Simulation summary

BaAuBi (P63/mmc)
functional: r2SCAN+rVV10
interband ε2 (3 eV): 10
interband ε2 (5 eV): 6.6

trigonal NiRh2In3 (No. 164)
functional: r²SCAN
interband ε2 (0.5 eV): 66
interband ε2 (0.75 eV): 21
interband ε2 (1 eV): 14
interband ε2 (1.25 eV): 12
interband ε2 (1.5 eV): 13
interband ε2 (2 eV): 12

ScPt2Al4 (Pnma)
functional: r²SCAN
interband ε2 (0.5 eV): 67
interband ε2 (0.75 eV): 46
interband ε2 (1 eV): 35
interband ε2 (1.25 eV): 25
interband ε2 (1.5 eV): 19
interband ε2 (2 eV): 16

FeCoNiAl (F-43m)
functional: r²SCAN
interband ε2 (0.5 eV): 11
interband ε2 (0.75 eV): 2.8
interband ε2 (1 eV): 0.74
interband ε2 (1.25 eV): 2.6
interband ε2 (1.5 eV): 9.2
interband ε2 (2 eV): 18

tetragonal Ti2FeAl (No. 123)
functional: r²SCAN
interband ε2 (0.5 eV): 41
interband ε2 (0.75 eV): 38
interband ε2 (1 eV): 34
interband ε2 (1.25 eV): 27
interband ε2 (1.5 eV): 23
interband ε2 (2 eV): 23

orthorhombic V3C (No. 63)
functional: r²SCAN
interband ε2 (3 eV): 21
interband ε2 (5 eV): 11

tetragonal Mg12InGa3 (No. 123)
functional: r²SCAN
interband ε2 (0.5 eV): 56
interband ε2 (0.75 eV): 31
interband ε2 (1 eV): 38
interband ε2 (1.25 eV): 49
interband ε2 (1.5 eV): 39
interband ε2 (2 eV): 17

Li3Pt2Ge2 (R-3m)
functional: r²SCAN
interband ε2 (3 eV): 6.7
interband ε2 (5 eV): 6.6

tetragonal Hf6MoPd (No. 139)
functional: r²SCAN
interband ε2 (0.5 eV): 99
interband ε2 (0.75 eV): 59
interband ε2 (1 eV): 37
interband ε2 (1.25 eV): 26
interband ε2 (1.5 eV): 22
interband ε2 (2 eV): 21

monoclinic Ta4Nb4Mo3 (No. 12)
functional: r²SCAN
interband ε2 (3 eV): 19
interband ε2 (5 eV): 19

tetragonal Fe3Co4Pt (No. 123)
functional: r²SCAN
interband ε2 (0.5 eV): 56
interband ε2 (0.75 eV): 45
interband ε2 (1 eV): 29
interband ε2 (1.25 eV): 29
interband ε2 (1.5 eV): 27
interband ε2 (2 eV): 21

hexagonal Y10Ge3Bi3 (No. 189)
functional: r²SCAN
interband ε2 (3 eV): 14
interband ε2 (5 eV): 10

YZrSb (P4/nmm)
functional: r2SCAN+rVV10
interband ε2 (0.5 eV): 30
interband ε2 (0.75 eV): 25
interband ε2 (1 eV): 22
interband ε2 (1.25 eV): 20
interband ε2 (1.5 eV): 18
interband ε2 (2 eV): 11

monoclinic TiTa5Nb4 (No. 12)
functional: r²SCAN
interband ε2 (0.5 eV): 105
interband ε2 (0.75 eV): 30
interband ε2 (1 eV): 17
interband ε2 (1.25 eV): 14
interband ε2 (1.5 eV): 11
interband ε2 (2 eV): 9.5

monoclinic TaPt3Cu (No. 15)
functional: r²SCAN
interband ε2 (3 eV): 19
interband ε2 (5 eV): 10

Zr4RhBi2 (I4/mcm)
functional: r²SCAN
interband ε2 (3 eV): 15
interband ε2 (5 eV): 14

triclinic Zr6RuN (No. 2)
functional: r²SCAN
interband ε2 (0.5 eV): 57
interband ε2 (0.75 eV): 43
interband ε2 (1 eV): 34
interband ε2 (1.25 eV): 31
interband ε2 (1.5 eV): 31
interband ε2 (2 eV): 24

rhombohedral La2PdAl (No. 160)
functional: r²SCAN
interband ε2 (0.5 eV): 79
interband ε2 (0.75 eV): 48
interband ε2 (1 eV): 38
interband ε2 (1.25 eV): 29
interband ε2 (1.5 eV): 24
interband ε2 (2 eV): 22

orthorhombic TiCuZnSn (No. 47)
functional: r²SCAN
interband ε2 (3 eV): 13
interband ε2 (5 eV): 13

Mn2PdPt (I4/mmm)
functional: r²SCAN
interband ε2 (0.5 eV): 0.99
interband ε2 (0.75 eV): 5.6
interband ε2 (1 eV): 16
interband ε2 (1.25 eV): 29
interband ε2 (1.5 eV): 44
interband ε2 (2 eV): 52

tetragonal La2CoGaBi (No. 123)
functional: r2SCAN+rVV10
interband ε2 (0.5 eV): 26
interband ε2 (0.75 eV): 20
interband ε2 (1 eV): 14
interband ε2 (1.25 eV): 20
interband ε2 (1.5 eV): 18
interband ε2 (2 eV): 20

Ti2Ir3In2 (R-3m)
functional: r²SCAN
interband ε2 (0.5 eV): 27
interband ε2 (0.75 eV): 22
interband ε2 (1 eV): 21
interband ε2 (1.25 eV): 17
interband ε2 (1.5 eV): 15
interband ε2 (2 eV): 17

monoclinic Ni2ZnB (No. 12)
functional: r²SCAN
interband ε2 (0.5 eV): 72
interband ε2 (0.75 eV): 39
interband ε2 (1 eV): 29
interband ε2 (1.25 eV): 24
interband ε2 (1.5 eV): 17
interband ε2 (2 eV): 15

V2CrFe (Fm-3m)
functional: r²SCAN
interband ε2 (3 eV): 19
interband ε2 (5 eV): 11

Sr2Ca2Zn3 (R-3m)
functional: r²SCAN
interband ε2 (3 eV): 4.2
interband ε2 (5 eV): 3.9

rhombohedral YPd2Ga (No. 166)
functional: r²SCAN
interband ε2 (0.5 eV): 51
interband ε2 (0.75 eV): 17
interband ε2 (1 eV): 8.2
interband ε2 (1.25 eV): 6.6
interband ε2 (1.5 eV): 8.1
interband ε2 (2 eV): 9.0

monoclinic Sc6Te3Se2S (No. 12)
functional: r²SCAN
interband ε2 (3 eV): 6.3
interband ε2 (5 eV): 7.8

monoclinic Y4Sb2PTe (No. 10)
functional: r2SCAN+rVV10
interband ε2 (0.5 eV): 2.6
interband ε2 (0.75 eV): 0.65
interband ε2 (1 eV): 1.5
interband ε2 (1.25 eV): 4.9
interband ε2 (1.5 eV): 6.5
interband ε2 (2 eV): 8.4

monoclinic Ca6Cu2Sn7 (No. 12)
functional: r²SCAN
interband ε2 (0.5 eV): 27
interband ε2 (0.75 eV): 14
interband ε2 (1 eV): 12
interband ε2 (1.25 eV): 13
interband ε2 (1.5 eV): 15
interband ε2 (2 eV): 16

trigonal Pt6CuZn10 (No. 162)
functional: r²SCAN
interband ε2 (0.5 eV): 153
interband ε2 (0.75 eV): 64
interband ε2 (1 eV): 46
interband ε2 (1.25 eV): 26
interband ε2 (1.5 eV): 16
interband ε2 (2 eV): 9.2

cubic Dy4CrGa12 (No. 229)
functional: r²SCAN
interband ε2 (0.5 eV): 113
interband ε2 (0.75 eV): 68
interband ε2 (1 eV): 46
interband ε2 (1.25 eV): 40
interband ε2 (1.5 eV): 36
interband ε2 (2 eV): 25

La7Bi2SbN2 (I4/mmm)
functional: r2SCAN+rVV10
interband ε2 (0.5 eV): 40
interband ε2 (0.75 eV): 31
interband ε2 (1 eV): 22
interband ε2 (1.25 eV): 14
interband ε2 (1.5 eV): 8.2
interband ε2 (2 eV): 6.2